Sr2PbSnO6 (P21/c) by vdW-DF-C09 -> harmonic average of the effective mass of holes over crystal directions 2.181 m₀
In8N5P3 (P3m1) by GGA-PBEsol -> bulk modulus K 96 GPa
Bi3SbSe2Te4 (R3m) by SevenNet-l3i5+D3(BJ) (machine-learned potential) -> E_f -0.27 eV/atom
Na₂LiTaS₄ (No. 111), +1% uniaxial strain along [100] by PET-OMat-S+D3(BJ) (machine-learned potential) -> frequency of the lowest Γ-point optical mode (negative values denote imaginary frequencies) 27.74 cm^-1
ScZrP2 (P4/mmm) by GGA-PBEsol -> bulk modulus K 127 GPa
ZrNbN2 (P-6), on the lattice of ZrWN2 by GGA-PBEsol -> basal-plane ρ_e-ph at 300 K 99.37 μΩ cm, phonon-limited resistivity along the c axis at 300 K 48.27 μΩ cm, λ_ep 0.529, electron MFP at 300 K 3.358 nm
ordered ZrTiSi₀.₂₅Ge₀.₇₅ (No. 107) by PET-MAD-S 1.6 (machine-learned potential) (remark: without LO-TO splitting) -> highest-frequency Γ mode without LO–TO splitting 321 cm^-1
ZrWV2 (Fm-3m) by HSE06 (remark: doubtful: it includes the strain energy of another functional's geometry) -> E_f 0.19 eV/atom